DFT results

| Compound | Symmetry | Functional | Result |
|---|---|---|---|
| hexagonal Hf4AuZnN2 | No. 187 | r²SCAN | electrons per atom (filled shells, Hf 5d) 2.8; band centre from the Fermi level (filled shells, Hf 5d) -2.89 eV; electrons per atom (filled shells, Au 5d) 9.5; band centre from the Fermi level (filled shells, Au 5d) -4.84 eV; electrons per atom (filled shells, Zn 3d) 9.9; band centre from the Fermi level (filled shells, Zn 3d) -6.96 eV |
| Heusler Au2ZrIn | Fm-3m | r²SCAN | electrons per atom (filled shells, Au 5d) 9.6; band centre from the Fermi level (filled shells, Au 5d) -5.51 eV; electrons per atom (filled shells, Zr 4d) 3.1; band centre from the Fermi level (filled shells, Zr 4d) -3.04 eV; electrons per atom (filled shells, In 5s) 1.2; band centre from the Fermi level (filled shells, In 5s) -6.85 eV |
| monoclinic MnIn2Br6Cl2 | No. 12 | r2SCAN+U+rVV10 | electrons per atom (filled shells, Mn 3d) 5.2; band centre from the valence band top (filled shells, Mn 3d) -3.07 eV; electrons per atom (filled shells, In 5s) 0.9; band centre from the valence band top (filled shells, In 5s) -6.25 eV; electrons per atom (filled shells, In 5p) 1.4; electrons per atom (filled shells, Br 4p) 5.4 |
| tetragonal Mg2B24C | No. 118 | r²SCAN | electrons per atom (filled shells, B 2p) 2.4; band centre from the valence band top (filled shells, B 2p) -4.76 eV; electrons per atom (filled shells, C 2p) 3.5; band centre from the valence band top (filled shells, C 2p) -3.79 eV |
| La3SbS5Cl2 | Cc | r2SCAN+rVV10 | electrons per atom (filled shells, La 5d) 1.7; electrons per atom (filled shells, La 4f) 0.2; band centre from the valence band top (filled shells, La 4f) -1.42 eV; electrons per atom (filled shells, Sb 5s) 1.7; band centre from the valence band top (filled shells, Sb 5s) -8.26 eV; electrons per atom (filled shells, Sb 5p) 2.5 |
| hexagonal TiRhZn6 | No. 187 | r²SCAN | electrons per atom (filled shells, Ti 3d) 3.5; band centre from the Fermi level (filled shells, Ti 3d) -1.75 eV; electrons per atom (filled shells, Rh 4d) 8.8; band centre from the Fermi level (filled shells, Rh 4d) -2.57 eV; electrons per atom (filled shells, Zn 3d) 10; band centre from the Fermi level (filled shells, Zn 3d) -7.77 eV |
| tetragonal Sr2Ag3In4Ga | No. 115 | r²SCAN | electrons per atom (filled shells, Ag 4d) 9.8; band centre from the Fermi level (filled shells, Ag 4d) -5.11 eV; electrons per atom (filled shells, In 5s) 1.3; band centre from the Fermi level (filled shells, In 5s) -5.52 eV; electrons per atom (filled shells, In 5p) 2.5; band centre from the Fermi level (filled shells, In 5p) -2.38 eV |
| tetragonal Ba2YB18 | No. 123 | r²SCAN | electrons per atom (filled shells, Ba 5p) 5.9; band centre from the Fermi level (filled shells, Ba 5p) -12.94 eV; electrons per atom (filled shells, Y 4d) 1.5; band centre from the Fermi level (filled shells, Y 4d) -4.27 eV; electrons per atom (filled shells, B 2p) 2.5; band centre from the Fermi level (filled shells, B 2p) -5.20 eV |
| monoclinic Ca2Y3Pt2 | No. 12 | r²SCAN | electrons per atom (filled shells, Y 4d) 2.1; band centre from the Fermi level (filled shells, Y 4d) -1.91 eV; electrons per atom (filled shells, Pt 5d) 9.1; band centre from the Fermi level (filled shells, Pt 5d) -3.64 eV |
| TlLaSn2Cl8 | P-1 | r2SCAN+rVV10 | electrons per atom (filled shells, Tl 6s) 2.0; band centre from the valence band top (filled shells, Tl 6s) -3.12 eV; electrons per atom (filled shells, Tl 6p) 0.7; electrons per atom (filled shells, La 5d) 1.5; electrons per atom (filled shells, La 4f) 0.2; band centre from the valence band top (filled shells, La 4f) -1.81 eV |
| hexagonal MnRu3 | No. 194 | r²SCAN | electrons per atom (filled shells, Mn 3d) 5.5; band centre from the Fermi level (filled shells, Mn 3d) -3.02 eV; electrons per atom (filled shells, Ru 4d) 7.2; band centre from the Fermi level (filled shells, Ru 4d) -3.11 eV |
| tetragonal LiCePO | No. 129 | r²SCAN | electrons per atom (filled shells, O 2p) 4.6; band centre from the valence band top (filled shells, O 2p) -4.48 eV |
| orthorhombic ScCrCo2Sb2 | No. 31 | r²SCAN | electrons per atom (filled shells, Sb 5s) 1.6; band centre from the Fermi level (filled shells, Sb 5s) -9.99 eV; electrons per atom (filled shells, Sb 5p) 3.8; band centre from the Fermi level (filled shells, Sb 5p) -3.48 eV |
| hexagonal Rb6CaTe4 | No. 186 | r2SCAN+rVV10 | electrons per atom (filled shells, Rb 4p) 6.0; band centre from the valence band top (filled shells, Rb 4p) -10.88 eV; electrons per atom (filled shells, Te 5s) 1.8; band centre from the valence band top (filled shells, Te 5s) -8.85 eV; electrons per atom (filled shells, Te 5p) 5.4; band centre from the valence band top (filled shells, Te 5p) -0.46 eV |
| HgCN2 | P21/c | r2SCAN+rVV10 | electrons per atom (filled shells, Hg 5d) 9.8; band centre from the valence band top (filled shells, Hg 5d) -6.10 eV; electrons per atom (filled shells, C 2p) 2.0; band centre from the valence band top (filled shells, C 2p) -4.92 eV; electrons per atom (filled shells, N 2p) 4.0; band centre from the valence band top (filled shells, N 2p) -4.04 eV |
| triclinic C14H10N2NiO4S4 | No. 2 | r2SCAN+rVV10 | electrons per atom (filled shells, N 2p) 3.0; band centre from the valence band top (filled shells, N 2p) -7.48 eV; electrons per atom (filled shells, H 1s) 0.6; band centre from the valence band top (filled shells, H 1s) -7.53 eV; electrons per atom (filled shells, Ni 3d) 8.8; band centre from the valence band top (filled shells, Ni 3d) -1.11 eV |